First-principles data

Crystal  Space group  Case  Method  Remark  Result
the gas-phase dissociation Al(iBu)Cl2⁻ → Al(iBu)Cl + Cl⁻  -  -  ωB97M-V//ωB97X-D3(BJ)  not checked against measurements  ΔE_diss(0 K) 2.32 eV
reaction H2* → 2 H* on Si-terminated tetragonal MoSi2(112) precovered with 16.9 Si per nm²  -  1.24 nm² surface supercell  RPBE//rev-vdW-DF2  not checked against measurements; the surface itself rearranges; the layer rearranges into a lower form than its reference; the layer has a lower arrangement that the search missed  reaction energy with each species adsorbed separately -1.23 eV
gaseous InMe2(CF3)  -  name: dimethyl(trifluoromethyl)indium  ωB97M-V//ωB97X-D3(BJ)  -  In 5p character of the excess-electron orbital in the relaxed anion 50 %; In 5s character of the excess-electron orbital in the relaxed anion 22 %; C 2p character of the excess-electron orbital in the relaxed anion 11 %; H 1s character of the excess-electron orbital in the relaxed anion 4 %; contribution from outside the free atoms' occupied shells to the extra electron's orbital in the optimised anion 8 %; r_rms of the extra electron's orbital in the relaxed anion 2.1 Å
w-aluminium nitride  -  nitrogen antisite on the aluminum site (NAl), spin-polarized, total moment 1 μB at charge state +3 and 0 μB at charge state +2, not the lowest-energy structure but a metastable one at charge state +2  r²SCAN  one charge would lose its carrier to a band; one vibration describes it poorly; such values missed their lab check  effective phonon energy ħΩ in charge state +3, along the +3/+2 configuration coordinate 50 meV; S (q = +2, from the q = +3 geometry) 18; effective phonon energy ħΩ in charge state +2, along the +3/+2 configuration coordinate 56 meV; photoluminescence linewidth at 0 K for recombination of a conduction-band electron with the defect in charge state +3 0.42 eV
aluminium (Al)  Fm3̄m  tensile axis ∥ [221], all other σ_ij = 0  r²SCAN  -  length of the most stretched Al–Al bond at 12.5% tensile strain 3.182 Å; length of the most stretched Al–Al bond at 15% tensile strain 3.268 Å
gaseous PN  -  name: phosphorus mononitride  ωB97M-V//ωB97X-D3(BJ)  -  first vertical ionization energy 11.86 eV
formation of [Zr(H₃SiO₄)(OH)₃(H₂O)₂] and H₂O from [Zr(OH)₄(H₂O)₂] and H₄SiO₄ in aqueous solution  -  ligand, in any protonation state: silicate  PBE0-D3(BJ)/SMD//B3LYP-D4 with no outer waters  not checked against measurements, and ωB97M-V/SMD's mean absolute error on binding constants is 8.1 log units  log_10 K (25 °C) 4.7
amorphous In-Ga-Zn oxide (In:Ga:Zn = 4:2:3)  -  O atom (neighbours Ga at 1.84 Å (which has 4 O), Zn at 1.99 Å (4 O), In at 2.22 Å (6 O), In at 2.61 Å (5 O)), defect-free, quenched sample 2, 1 eV broadening, energy scale calibrated to ZnO's measured peak  r2SCAN with half a core hole  such values missed their lab check; a learned potential made the glass  O K-edge absorption threshold (taken at a cross-section of 0.25 Mb) 532.16 eV; intensity-weighted mean energy of the O K-edge absorption (528–548 eV) 538.39 eV; energy position of peak 1 of 2 in the O K-edge X-ray absorption near-edge structure 534.2 eV; position of the 2nd of 2 oxygen K-edge absorption peaks 536.6 eV